{"compound": "bare Au(111)", "system": "surface Au atom (bonded to 9 Au, and to Mo of the adsorbate; level with the adsorbate-free surface's top heavy atom; Au-Au 2.82 to 2.97 Å, Au-adsorbate Mo 3.12 Å) beside the adsorbed product of the step MoCl5 → MoCl4* + Cl*, coverage 0.86 per nm²", "method": "PBEsol ΔSCF on r²SCAN+rVV10 geometries", "remark": "its lab check passed, but had no case like this; the real surface's full reconstruction is left out; the product may have lower forms", "BE(Au 4f7/2) relative to the Fermi edge with single-line experimental calibration [eV]": 83.72, "Au 4f7/2 chemical shift referenced to the substrate's own Au 4f7/2 line [eV]": -0.22}